DFT results

Within r2SCAN+rVV10, InP<sub>3</sub>O<sub>9</sub> [Cc] is found to have a net magnetization of 0.0 μB/atom.
Within the study of a defect (r2SCAN+rVV10, along one configuration coordinate), K<sub>Ba</sub> in CdBa<sub>2</sub>Te<sub>3</sub> [Pnma] is found to have a Huang-Rhys factor of the defect of 29.4 and a room-temperature linewidth of the acceptor emission band of 0.333 eV.
Within the study of adsorption in BEEF-vdW (on RPBE's structures), a (110) slab of Nb<sub>5</sub>Se<sub>4</sub> [I4/m] is found to have a BEEF-vdW ensemble uncertainty in the H adsorption energy of 0.11 eV, a BEEF-vdW ensemble uncertainty in the N adsorption energy of 0.23 eV and a BEEF-vdW error estimate for the adsorption energy of hydrogen relative to that of nitrogen of 0.24 eV.
Within a learned potential, Reuss's bound at 300 K, on a structure that the potential relaxed and DFT didn't, TaTi<sub>7</sub>C<sub>8</sub> [Fm-3m] is found to have a bulk modulus in the Reuss approximation at 300 K computed with a machine-learned force field of 267.1 GPa.
epsilon-Cu<sub>3</sub>Sb was studied in DFT-r2SCAN, where its theoretical bandgap equals 0.0 eV.
Within DFT-r2SCAN, α-V<sub>2</sub>Zn<sub>3</sub>O<sub>8</sub> is found to have a ρ<sub>calc</sub> of 4.91 g/cm³, an energy above the lowest-energy combination of other phases of -1 meV/atom and a cohesive energy of the solid of 4.93 eV atom⁻¹. Experiment gives it a density of 5000 kg/m³.
A neutral Au vacancy in La3Au3Sb4 [I-43d] (Au-rich) was studied in r2SCAN+rVV10, where its energy of formation equals 1.0 eV.
Zn<sub>2</sub>Na<sub>3</sub>SbO<sub>6</sub> [C2/m] was studied in DFT-HSE06, where its theoretical bandgap equals 4.0 eV.